{"formula": "orthorhombic barium platinum tin germanide (BaPtSnGe₂)", "sg": "Fmm2, No. 42", "xc": "PBEsol", "volume per atom [Å3/atom]": 22.9}
{"formula": "tetragonal barium platinum zinc silicide (BaPtZn₂Si)", "sg": "I4mm, No. 107", "xc": "HSE06", "volume per atom [Å3/atom]": 20.9}